Simulation summary

GeO6Zr2 [Immm, no. 71] / SevenNet-0 (machine-learned potential) / ΔH_f: -2.52 eV atom⁻¹
Br2CsFPb [P4/mmm, no. 123] / LDA / ΔH_f: -1.89 eV atom⁻¹